Computed values

Q: What does r2SCAN+rVV10 give for a free-standing (0001) film of 5 cation layers cut from layered hexagonal (P63/mmc) ZnO (indexed on a 3.4 × 3.4 × 4.4 Å cell, bare) (remark: not checked against measurements)?
A: The surface excess stress parallel to the cell edge of length 3.42 Å (positive values indicate tension) is 2.85 N/m, the transverse surface stress (90° to the 3.42 Å cell axis, tensile > 0) is 2.85 N/m and the magnitude of the surface shear stress along the 3.42 Å cell edge is 0.00 N/m.